Calculated properties

| Formula | Case | Functional | Remark | ⁷¹Ga NMR quadrupolar coupling parameter C_Q [MHz] |
|---|---|---|---|---|
| a-InGaZnO4 at a low density of 5.24 g/cm³ | Ga atom (bonded to 4 O; 3.85 Å from the defect) at an O vacancy (charge +2; the missing O was bonded to 2 In and 2 Zn; nearest metals Zn at 2.3 Å, In at 2.5 Å, Zn at 3.1 Å, Ga at 3.3 Å and In at 3.3 Å) | LAK on r2SCAN geometries | such values missed their lab check; a learned potential made the glass | 15.7 |